DFT results

Ba2CaAg2S4 (No. 12); HSE12; calculated direct band gap 2.806 eV
ordered MgSn0.5Si0.5P2(100) slab (No. 82), 5.8 Å thick film; DFT-HSE06; calculated direct band gap 1.768 eV